r2SCAN+rVV10 predicts that AlP(110) with a TiN(100) overlayer has a shortest distance across of 1.99 Å and an interface dipole of -1.90 eV.
r2SCAN+rVV10 predicts that GaAs(100) with a Co2MnGa(100) overlayer, lattice match 2 has a shortest distance across of 2.33 Å and an interface dipole of -1.25 eV.
r²SCAN gives a Zr3Si2/Ge(111) stack an interface energy of 0.142 J/m².
r²SCAN predicts that a film of Hf3Sc on ZrO2 (remark: a learned potential made the glass) has a work function of the parted electrode of 3.35 eV and a unrelaxed work of separation of 4.76 J/m².
r2SCAN+rVV10 gives a two-layer InSe slab (remark: this method failed a lab check: work of separation) a work of separation of 0.241 J/m².
r2SCAN+rVV10 predicts that Y2C3(110) with a PtAl(110) overlayer has a work of separation of 2.90 J/m², a shortest distance across of 2.05 Å and a contact potential of 1.91 eV.
HSE06 with r2SCAN's spin-orbit shift predicts that monolayer AlOCl stacked on monolayer BiITe has a computed lower sheet's gap of 1.17 eV and a computed upper sheet's gap of 7.51 eV.
r2SCAN+rVV10 predicts that Ca2Ge(001) with a Ca(100) overlayer has a shortest distance across of 2.99 Å and an interface dipole of 0.494 eV.
r2SCAN+rVV10 gives P63/mmc V2GaC(0001) on Pmn21 Cu2ZnSiS4(110) a shortest distance across of 2.28 Å and an interface dipole of 0.376 eV.
r2SCAN+rVV10 predicts that R-3m Pt3Te4(0001) on C2/c Ta2O5(110) (remark: this method failed a lab check: work of separation) has a work of separation of 0.508 J/m².
r²SCAN gives CaMoN3 (C2/m) a formation energy of -0.76 eV/atom.
r2SCAN+rVV10 with HSE06 band edges predicts that I4/mmm Ca2ZnN2(001) on R-3c Ga2O3(0001) has a valence offset (film less substrate) of 4.15 eV and a conduction offset (film less substrate) of 1.11 eV.
r²SCAN gives RhIr3 (I4/mmm) (partner: sapphire(0001), face: (0 0 1)) a work of adhesion to sapphire(0001) by r2SCAN of 1.26 J/m² and a wetting ratio with sapphire(0001) by r2SCAN of 0.21.
r2SCAN+rVV10 with HSE06 band edges predicts that Au(111) on CaMoO4(112) (remark: this method failed a lab check: a barrier's change between two metals on one substrate) has an electron barrier of 1.35 eV and a hole barrier of 3.47 eV.
r²SCAN predicts that Zr3Ta on amorphous HfO2 (remark: a learned potential made the glass) has a work function of the parted electrode of 3.41 eV and a unrelaxed work of separation of 3.66 J/m².
r2SCAN+rVV10 gives P63/mmc MnAs(10-11) on P-6m2 GaSe(0001) a shortest distance across of 2.58 Å and an interface dipole of -1.30 eV.